First-principles data

According to r²SCAN+rVV10, HF adsorbate on Si(111) with a complete Si–H termination layer (molecular adsorption, coverage 0.87 nm⁻²) has a shortest nonbonded distance from adsorbate H to surface H of 1.64 Å and a largest change in F-H bond length on adsorption of 0.010 Å.